Crystal; Symmetry; System; Theory; Remark; Result
GaAl₅P₅As; P3m1, no. 156; (0001) plane strained biaxially by -3.6%, remaining dimensions unchanged; MS2; -; hole mass (harmonic mean over directions) 0.412 m_e
HfSnS2Se2; C2/m; -; rVV10; -; volume 25.1 Å³/atom
MgAl₂O₄ spinel; -; +1.5% [111] uniaxial strain, lateral dimensions fixed; GGA-PBEsol; -; calculated smallest direct gap 5.043 eV
HfTaV₂O₆; R3, no. 146; -; BEEF-vdW; not the ground state; "density of states within about 0.2 eV of the Fermi level 0.211 states/eV per atom; spin polarisation near the Fermi level -78.62 %; largest spin moment on one atom 2.362 μB"